Computed values

| Formula | Symmetry | Case | Theory | Remark | Substitution energy [eV] |
|---|---|---|---|---|---|
| titanium selenide (Ti₅Se₄) | I4/m | Mg incorporated on the Ti sublattice (MgTi) (12-fold site), site fraction 1/15 | SevenNet-0 (machine-learned potential) | - | 1.52 |
| rhombohedral barium bismuth oxide | - | Na incorporated on the Ba sublattice (NaBa), site fraction 1/6 | GGA-PBEsol | - | 3.61 |
| ZrSnS4 | P21 | V substituting for Zr, 1 in 4 | PET-OMat-S (machine-learned potential) | - | 2.71 |
| ordered Mg₀.₇₅Hg₀.₂₅Se | Pmn2₁ | Cd incorporated on the Hg sublattice (CdHg), site fraction 1/4 | r²SCAN | - | -1.08 |
| intermetallic Mg₂ZrPt₃ | P4/mmm | Hf incorporated on the Zr sublattice (HfZr), site fraction 1/4 | GGA-PBEsol | doubtful | -0.02 |
| Cu₃SbS₄ | Pmn2₁ | I incorporated on the S sublattice (IS) (site 3 of 3), site fraction 1/16 | r²SCAN | - | 0.76 |
| Al6P2As3Sb | P3m1 | Se substituting for As (site 3 of 3), 1 in 12 | PET-OMAD-S (machine-learned potential) | - | -0.40 |
| titanium niobium carbide (TiNbC) | R3m | P incorporated on the C sublattice (PC) (site 2 of 2), site fraction 1/8 | MACE-MPA-0 (machine-learned potential) | - | 0.79 |